First-principles data

Calculations on hexagonal VRu<sub>3</sub>Ir<sub>2</sub> in #189 with phonons alone in PBEsol, at 300 K yield an electron λ<sub>mfp</sub>(300 K) of 8.2 nm. Calculations on Co₂ZnB₂ in Cmmm, orthorhombic with r2SCAN yield a bulk modulus K of 170 GPa. With PBEsol, we obtain for TbCu₂Al in Fm-3m, cubic a theoretical density of 8.00 g/cc and a density of states at the Fermi energy of 0.35 per eV per atom. Calculations on NaZr2(AsO4)3 in R-3c with r2SCAN yield an average surface energy of the equilibrium crystal shape of 0.79 J/m2, a surface area fraction of the dominant form on the equilibrium crystal shape of 74 %, an equilibrium morphology flatness of 1.09, a Wulff shape elongation of 1, an equilibrium morphology sphericity of 0.87 and a nanoparticle formation energy (size 5 nm) of -2.158 eV/atom. With r2SCAN+U, we obtain for rhombohedral MnHfO<sub>3</sub> in #161 a bulk modulus K of 186 GPa. Calculations on orthorhombic BeGeP<sub>2</sub> in #33 with HSE06 yield a calculated E<sub>g</sub> of 1.45 eV. With r2SCAN, we obtain for a (1 1 -2) slab of triclinic Ni<sub>2</sub>Pd<sub>13</sub> in #2 a r²SCAN adsorption energy of H of -0.54 eV, an adsorption energy of CO calculated with the r²SCAN functional of -1.91 eV and a difference in adsorption energy (H minus CO) at the r2SCAN level of 1.37 eV. Calculations on the (011) surface of LiZnBeAlS4 in Pc with r2SCAN yield a surface energy σ of 0.51 J/m2.